r2SCAN, harmonic predicts that Sr3HgHf2Zr2O12 in P1 (element: Hg) has a root-mean-square displacement of Hg along one axis at 298 K by r2SCAN of 0.125 Å.